Q: What does PBEsol give for MgScTi4Co6 (space group I4/mmm) (at 15 GPa)?
A: The lattice constant a is 4.057 Å, the lattice constant c is 17.62 Å, the density is 7.033 g/cm³, the mean distance to the nearest neighbour is 2.452 Å, the shortest distance from Co to its first shell of neighbours is 2.397 Å and the longest distance from Co to its first shell of neighbours is 2.869 Å.

Q: What does r2SCAN give for La3Y3P2As4 (space group C2)?
A: The volume is 26.6 Å³ per atom.

Task: estimate the r2SCAN0 result for As₄GeSTe₆ (space group P3̄m1).
Answer: calculated band gap 1.02 eV

Q: What does SOGGA11 give for Fe₅Ir (space group Amm2) (remark: doubtful: the cell isn't fully relaxed)?
A: The energy of formation is -0.01 eV per atom.

Task: estimate the PBEsol result for AgAlGeO₄ (space group I4̄) (under biaxial strain of -2.4% in the (001) plane).
Answer: volume 14.0 Å³ per atom

Task: estimate the LDA (VWN) result for GeNi₂ (space group P4/nmm) (remark: doubtful: it includes the strain energy of another functional's geometry).
Answer: energy relative to the Pnma structure 41.50 meV/atom

Q: What does HSE06 give for ZrPdPb (space group F-43m) (on the lattice of TiPdPb)?
A: The calculated band gap is 0.57 eV.

Q: What does HISS give for Au₄Ge₃SiY₄ (space group Cm) (under biaxial strain of -2.4% in the (010) plane)?
A: The density of states within about 0.4 eV of the Fermi level is 0.251 states/eV per atom.